compound	space group	system	functional	remark	result
cubic C	Fd$\bar{3}$m	C primary knock-on atom (PKA), single 32.6 eV recoil event, 4 C nearest neighbours, 184-atom supercell at 0 K, initial velocity ~3° from [$\bar{1}$$\bar{1}$$\bar{1}$] and 69° from the vector to one of those neighbours, aimed to miss the C atom 4.6 Å ahead by 0.2 Å	RPBE on r2SCAN geometries	not checked against measurements; run without spin, though a magnetic state lies lower	stored defect energy after relaxation 17.81 eV
cubic Ge	Fd$\bar{3}$m	Ge primary knock-on atom (PKA), primary knock-on atom with 4 bonds to Ge, given 27.1 eV of kinetic energy along [0.69 1 -0.38], 54° from head-on with a bonded neighbor, aimed 1.3 Å wide of the Ge atom 4.5 Å ahead, one 144-atom simulation at 0 K	RPBE on r2SCAN geometries	not checked against measurements; may depend on the cell's size, as an interstitial ended nearer an image of its vacancy	stored defect energy after relaxation 4.68 eV
Si$_{3}$N$_{4}$	-	Si primary knock-on atom (PKA), β-Si$_{3}$N$_{4}$ structure, PKA coordinated by 4 N, 182-atom supercell, 0 K, recoil direction ~3° from [10$\bar{1}$0] and 51° from the direction to a bonded neighbor, impact parameter 1.1 Å with the Si atom 2.8 Å ahead, single trajectory at a PKA energy of 35.7 eV	RPBE on r2SCAN geometries	not checked against measurements	stored defect energy after relaxation 13.14 eV
Al$_{2}$O$_{3}$ (aluminum oxide)	-	Al primary knock-on atom (PKA), corundum structure, PKA coordinated by 6 O, 190-atom supercell at 0 K, recoil direction [0.05 0.95 -1 -0.04], 38° from the direction to a bonded neighbor, impact parameter 0.8 Å with the O atom 4.3 Å ahead, single trajectory, PKA energy 17.2 eV	PBEsol on r2SCAN geometries	not checked against measurements	stored defect energy after relaxation 5.91 eV
cubic SiGe	F$\bar{4}$3m	Si primary knock-on atom (PKA), 144-atom simulation box at 0 K, individual trajectory at recoil energy 11.9 eV, 4 bonded Ge neighbours, impulse along [-1 1 0.2] at 43° to the direction towards one of them, Si atom 3.9 Å forward along the recoil axis and 0.5 Å off it	PBEsol on r2SCAN geometries	not checked against measurements	stored defect energy after relaxation 5.49 eV
AlN	P63mc	recoiling Al atom, wurtzite structure, bonded to 4 N, 192-atom cell at 0 K, kicked along [-0.51 0.89 -0.38 -1], 42° from pointing at a bonded neighbour, on a line that passes 0.5 Å from the N atom 4.3 Å ahead, one trajectory after a recoil of 51.4 eV	HSE06 on r2SCAN geometries	not checked against measurements	stored defect energy after relaxation 11.54 eV
SiO$_{2}$	-	O primary knock-on atom (PKA), α-quartz form, 0 K, 180-atom system, one knock-on event transferring 15.7 eV in the [0.1 0.09 -0.19 1] direction to an atom with 2 bonded Si neighbours, aimed 54° away from one, initial line of flight missing the Si site 1.0 Å ahead by 1.3 Å	RPBE on r2SCAN geometries	not checked against measurements	stored defect energy after relaxation 7.64 eV
cubic GaAs (gallium arsenide)	F$\bar{4}$3m	As primary knock-on atom (PKA), PKA coordinated by 4 Ga, 144-atom supercell, 0 K, recoil about 3° off [110] and 33° from the direction to a bonded neighbor, impact parameter 0.2 Å with the As atom 4.0 Å ahead, single trajectory, PKA energy 27.1 eV	RPBE on r2SCAN geometries	not checked against measurements	stored defect energy after relaxation 7.09 eV
HfO$_{2}$ (hafnium oxide)	-	O primary knock-on atom (PKA), monoclinic baddeleyite structure, axes a < b < c, β = 99°, bonded to 3 Hf, 192-atom cell at 0 K, kicked along [-1 -0.35 0.36], 68° from pointing at a bonded neighbour, on a line that passes 0.8 Å from the Hf atom 3.5 Å ahead, one trajectory after a recoil of 35.7 eV	HSE06 on r2SCAN geometries	not checked against measurements	stored defect energy after relaxation 5.21 eV
cubic MgO (magnesium oxide)	Fm$\bar{3}$m	Mg primary knock-on atom (PKA), 184-atom simulation box at 0 K, individual trajectory at recoil energy 39.1 eV, 6 bonded O neighbours, impulse along [-0.03 0.87 1] at 41° to the direction towards one of them, Mg atom 3.0 Å forward along the recoil axis and 0.2 Å off it	r²SCAN	not checked against measurements; may depend on the cell's size, as an interstitial ended nearer an image of its vacancy	stored defect energy after relaxation 9.89 eV
Si$_{2}$N$_{2}$O	-	O primary knock-on atom (PKA), sinoite phase, lattice parameters c < b < a, knock-on atom bound to 2 Si, supercell of 200 atoms at 0 K, launched in the [-0.25 0.08 -1] direction, 75° from head-on toward a bonded neighbour, Si atom 4.8 Å ahead and 0.5 Å off the launch line	r2SCAN molecular dynamics	not checked against measurements	stored energy of the relaxed damage for a recoil energy of 10.9 eV 7.25 eV; stored energy of the relaxed damage for a recoil energy of 11.9 eV 7.30 eV